Q: What does r2SCAN+rVV10 give for a free-standing (011) film of 8 cation layers cut from polar orthorhombic (Pca21) HfO2 (polar axis c, with 3 H2O taken up on each face and 1 × (H⁺ taken off on the positive face and H⁺ added on the negative face) per 37 Å² cell) (remark: not checked against measurements)?
A: The surface energy per unit area (mean of both faces, relative to the crystal and free H2O at 0 K) is -0.09 J/m^2, the E_rel w.r.t. monoclinic P21/c bulk and H2O(g) at 0 K is 17.7 meV per cation and the energy of the parent bulk crystal relative to the bulk monoclinic (P21/c) phase is 44.8 meV per cation.

Task: estimate the r2SCAN on r2SCAN+rVV10 geometries result for an unsupported 10-cation-layer (110) slab cleaved from ferroelectric o-Hf0.5Zr0.5O2 (Pca21) (polar axis c, Hf and Zr in alternate planes, bare) (remark: not checked against measurements).
Answer: surface energy per unit area (mean of both faces) 1.73 J/m^2, ΔE vs. bulk monoclinic (P21/c) 451.8 meV per cation, energy of the parent bulk crystal relative to the bulk monoclinic (P21/c) phase 55.3 meV per cation and absolute vacuum-level difference between the two surfaces 0.01 eV

Task: estimate the r2SCAN on r2SCAN+rVV10 geometries result for a free-standing (110) film of 5 cation layers cut from tetragonal (P42/nmc) ZrO2 (indexed on a 3.6 × 3.6 × 5.2 Å cell, bare, held to its symmetry) (remark: not checked against measurements; keeps its phase only while its symmetry is held).
Answer: surface energy per unit area (mean of both faces) 1.96 J/m^2, ΔE vs. bulk monoclinic (P21/c) 726.6 meV per cation and absolute vacuum-level difference between the two surfaces 0.00 eV

Q: What does rev-vdW-DF2 give for NiSi (010) (Pnma) (axes: 5.2 × 3.4 × 5.6 Å) (remark: not checked against measurements)?
A: The surface energy per unit area is 2.05 J/m^2.

As measured, Mo (bcc, Im-3m) has a mean surface energy of 2.2 J/m².
Task: estimate the r2SCAN+rVV10 on rescaled PBEsol geometries result for the (855) surface of Mo (Im-3m) (unreconstructed, vicinal to (211)) (remark: not checked against measurements).
Answer: surface energy per unit area 3.58 J/m^2

Q: What does one-shot HSE06 on r2SCAN+rVV10 orbitals and geometries give for a free-standing θ-Al2O3(100) slab (C2/m) with 6 cation layers (indexed on a 11.8 × 2.9 × 5.6 Å cell, 2×1 cell, with 2 × (O replaced by NH) on each face per 33 Å² cell) (remark: not checked against measurements)?
A: The surface energy per unit area (mean of both faces, relative to the crystal and free NH3 and H2O at 0 K) is 1.70 J/m^2, the energy relative to the bulk α (corundum, R-3c) phase and free NH3 and H2O at 0 K is 332.4 meV per cation, the energy of the crystal that it was cut from relative to the bulk α (corundum, R-3c) phase is 45.1 meV per cation and the energy per O-to-NH exchange on the clean film by reaction with NH3 and loss of H2O (products minus reactants) is 1.036 eV.

Task: estimate the optB88-vdW//rev-vdW-DF2 result for CuAl2 (110) (I4/mcm) (outer planes as cut: Al2/Al/Cu2/Al at depths of 0.0/1.4/2.1/2.9 Å, axes: 6.0 × 6.0 × 4.9 Å) (remark: not checked against measurements).
Answer: surface energy per unit area (at mid-range chemical potentials) 1.05 J/m^2

Q: What does optB88-vdW//rev-vdW-DF2 give for PtSi (001) (Pnma) (outer planes as cut: Pt/Si/Si/Pt at depths of 0.0/0.7/1.7/2.3 Å, axes: 5.7 × 3.6 × 6.0 Å) (remark: not checked against measurements)?
A: The surface energy per unit area is 1.92 J/m^2.

Q: What does r2SCAN+rVV10 give for an isolated AlN(11-20) slab of 7 cation planes built from the P6_3mc wurtzite phase (bare) (remark: not checked against measurements)?
A: The surface energy per unit area (mean of both faces) is 2.74 J/m^2, the ΔE vs. bulk WZ (P63mc) is 652.7 meV per cation and the absolute vacuum-level difference between the two surfaces is 0.00 eV.

Task: estimate the LDA on r2SCAN+rVV10 geometries result for an unsupported (100) thin film of β-phase (C2/m) Ga2O3 with a thickness of 6 cation layers (indexed on a 12.2 × 3.0 × 5.8 Å cell, 2×1 cell, with 2 NH3 taken up on each face per 35 Å² cell) (remark: not checked against measurements).
Answer: surface energy per unit area (mean of both faces, relative to the crystal and free NH3 at 0 K) 0.00 J/m^2, energy relative to the bulk β (C2/m) phase and free NH3 at 0 K 0.0 meV per cation and E_ads per NH3 on the clean slab (negative if exothermic) -0.854 eV

Q: What does rev-vdW-DF2 give for NiSi2 (311) (Fm-3m) (outer planes as cut: Si/Ni/Si/Si at depths of 0.0/0.4/0.8/1.6 Å) (remark: not checked against measurements; in this method the crystal is unstable against its neighbouring phases)?
A: The surface energy per unit area is 1.41 J/m^2.

Task: estimate the r2SCAN+rVV10 result for an unsupported (001) slab of rutile TiO2 (space group P42/mnm) containing 16 cation layers (bare) (remark: not checked against measurements).
Answer: surface energy per unit area (mean of both faces) 1.71 J/m^2 and absolute vacuum-level difference between the two surfaces 0.01 eV

Q: What does rev-vdW-DF2 give for Ni2Al3 (11-21) (P-3m1) (outer planes as cut: Al/Ni/Al/Al at depths of 0.0/0.3/0.7/1.2 Å, axes: 4.0 × 4.0 × 4.9 Å) (remark: not checked against measurements)?
A: The surface energy per unit area (at mid-range chemical potentials) is 1.99 J/m^2, the surface energy per unit area (Al-poor limit) is 2.03 J/m^2 and the surface energy per unit area (Al-rich limit) is 1.94 J/m^2.

Q: What does RPBE//rev-vdW-DF2 give for Mo5Si3 (110) (I4/mcm) (outer planes as cut: Si2/Mo2/Si/Mo2 at depths of 0.0/1.0/1.1/2.1 Å, axes: 9.7 × 9.7 × 4.9 Å) (remark: not checked against measurements)?
A: The surface energy per unit area (at mid-range chemical potentials) is 1.86 J/m^2.

Task: estimate the r2SCAN+rVV10 on rescaled PBEsol geometries result for the (210) surface of NiAl (Pm-3m) (unreconstructed, vicinal to (110), lowest-energy edge termination in PBEsol at midway chemical potentials, whose least coordinated atom is Al with 8 neighbours, with 0.5 more Al atoms per period than the crystal and its terraces would have) (remark: not checked against measurements).
Answer: surface energy per unit area (chemical potentials midway between the pure elements' limits) 2.20 J/m^2

Task: estimate the rev-vdW-DF2 result for RhSi (111) (Pnma) (outer planes as cut: Rh/Si2/Rh/Si at depths of 0.0/0.1/0.3/0.4 Å, axes: 5.6 × 3.1 × 6.4 Å) (remark: not checked against measurements).
Answer: surface energy per unit area 2.27 J/m^2

Q: What does rev-vdW-DF2 give for TaSi2 (10-11) (P6_422) (outer planes as cut: Si/TaSi/Ta/TaSi at depths of 0.0/0.5/1.1/1.7 Å) (remark: not checked against measurements)?
A: The surface energy per unit area (at mid-range chemical potentials) is 2.33 J/m^2, the surface energy per unit area (Si-poor limit) is 2.28 J/m^2 and the surface energy per unit area (Si-rich limit) is 2.39 J/m^2.

Task: estimate the r2SCAN+rVV10 on rescaled PBEsol geometries result for TiN (201) (Fm-3m) (unreconstructed, vicinal to (100)) (remark: not checked against measurements).
Answer: surface energy per unit area 2.59 J/m^2

Task: estimate the RPBE on rescaled PBEsol geometries result for Rh (221) (Fm-3m) (unreconstructed, vicinal to (111)) (remark: not checked against measurements).
Answer: surface energy per unit area 2.04 J/m^2

Q: What does r2SCAN+rVV10 give for a free-standing (100) film of 5 cation layers cut from body-centred tetragonal (P42/mnm) GaN (indexed on a 5.5 × 5.5 × 3.2 Å cell, bare) (remark: not checked against measurements)?
A: The surface energy per unit area (mean of both faces) is 1.49 J/m^2, the ΔE vs. bulk WZ (P63mc) is 449.9 meV per cation, the energy of the crystal that it was cut from relative to the bulk wurtzite (P63mc) phase is 125.9 meV per cation and the absolute vacuum-level difference between the two surfaces is 0.00 eV.

Task: estimate the optB88-vdW//rev-vdW-DF2 result for CuAl (310) (C2/m) (outer planes as cut: Al/Al/Al/Cu at depths of 0.0/0.1/0.2/0.5 Å, axes: 12.1 × 4.1 × 6.9 Å) (remark: not checked against measurements).
Answer: surface energy per unit area (at mid-range chemical potentials) 1.38 J/m^2

Task: estimate the rev-vdW-DF2 result for Ni2Si (111) (Pnma) (outer planes as cut: Ni/Si/Si/Ni2 at depths of 0.0/0.6/0.8/1.0 Å, axes: 5.0 × 3.7 × 7.0 Å) (remark: not checked against measurements).
Answer: surface energy per unit area (at mid-range chemical potentials) 2.15 J/m^2, surface energy per unit area (Si-poor limit) 2.29 J/m^2 and surface energy per unit area (Si-rich limit) 2.00 J/m^2

Q: What does optB88-vdW//rev-vdW-DF2 give for CoSi (310) (P2_13) (outer planes as cut: Co/Si/Si/Co at depths of 0.0/0.1/0.3/0.5 Å) (remark: not checked against measurements)?
A: The surface energy per unit area is 2.05 J/m^2.

Q: What does LDA on r2SCAN+rVV10 geometries give for an unsupported 5-cation-layer slab model of the (100) surface of cubic fluorite CeO2 (Fm-3m) (bare) (remark: not checked against measurements)?
A: The surface energy per unit area (mean of both faces) is 1.90 J/m^2, the energy relative to the bulk cubic (fluorite, Fm-3m) phase is 699.7 meV per cation and the absolute vacuum-level difference between the two surfaces is 0.01 eV.